PBEsol predicts that Si5C4Ge in R3m (pressure: 4 GPa) (remark: doubtful: the cell's symmetry or starting geometry may have kept it from a lower structure) has an a of 3.019 Å, a cell parameter along the c axis of 45.68 Å, a calculated density of 3.607 g/cc, a mean nearest-neighbour (NN) spacing of 1.921 Å, a shortest Si–neighbor distance in the first coordination shell of 1.855 Å and a longest center-to-vertex distance in the Si coordination polyhedron of 1.885 Å.

LDA gives CrSBr in Pmmn (pressure: 2 GPa) a V/N of 19.5 Å^3/atom.